Computed values

| Crystal | Symmetry | Case | Method | Remark | Result |
|---|---|---|---|---|---|
| Sc3AlN4 | C2/m | Ti substituting for Sc (site 1 of 2), 16.7% Ti | TPSS | - | calculated gap between the highest occupied and lowest unoccupied levels 0.000 eV |
| trigonal Hf1 S4 Zr1 | P-3m1, trigonal | Sb on the Zr site, 1 in 4 | DFT-HSE06 | - | calculated gap between the highest occupied and lowest unoccupied levels 0.000 eV |
| monoclinic Mg1 O2 Sn1 | P21/m, monoclinic | neutral vacant O site (next to 3 Mg and 1 Sn), 32-atom cell | PBE0 | - | calculated gap between the highest occupied and lowest unoccupied levels 1.719 eV |
| tetragonal Hg3 Te4 Zn1 | P-4m2, tetragonal | Cu on the Hg site (site 2 of 2), 8.33% Cu | DFT-PBEsol | - | calculated gap between the highest occupied and lowest unoccupied levels 0.000 eV |
| RuAl2 | I4/mmm | neutral Ru-on-Al antisite, 27-atom cell | SCAN | - | calculated gap between the highest occupied and lowest unoccupied levels 0.000 eV |
| hexagonal S1 Te1 W1 | P-6m2, hexagonal | neutral vacant W site (next to 6 Te), 36-atom cell | r2SCAN+rVV10 | - | calculated gap between the highest occupied and lowest unoccupied levels 0.000 eV |
| trigonal Hf1 S1 Se3 Sn1 | P3m1, trigonal | neutral vacant S site, 24-atom cell | DFT-HSE06 | doubtful: the moment doesn't fit the electron count, so bands are partly filled on this k-mesh | calculated gap between the highest occupied and lowest unoccupied levels 0.000 eV; M_tot per cell 1.5 μB; largest on-site spin moment 0.185 μB |
| cubic Ge3 Mg8 Si1 | Pm-3m, cubic | In on the Mg site, 1 in 16 | r2SCAN+D3(BJ) | - | calculated gap between the highest occupied and lowest unoccupied levels 0.000 eV |
| tetragonal Fe2 O4 Zn1 | I41/amd, tetragonal | - | optB88-vdW | - | calculated gap between the highest occupied and lowest unoccupied levels 0.000 eV |
| monoclinic Pb3 S3 Se2 Sn2 | Cm, monoclinic | neutral Sn-on-Se antisite (site 1 of 2), 30-atom cell | DFT-PBEsol | - | calculated gap between the highest occupied and lowest unoccupied levels 0.000 eV; calculated largest energy gap near the Fermi level 0.340 eV |
| rhombohedral As4 In6 P1 Sb1 | R3, rhombohedral | Ge on the As site (site 2 of 2), 1 in 8 | DFT-PBEsol | - | calculated gap between the highest occupied and lowest unoccupied levels 0.000 eV |
| monoclinic Co2 Ge1 Si1 | P21, monoclinic | neutral vacant Co site (next to 6 Co, 3 Ge and 4 Si), 32-atom cell | DFT-PBEsol | - | calculated gap between the highest occupied and lowest unoccupied levels 0.000 eV |